formula & symmetry & functional & unit-cell edge length a [Å] & unit-cell parameter c [Å] \\
\hline
CoAl5 & P3m1 & r2SCAN & 2.791 & 25.96 \\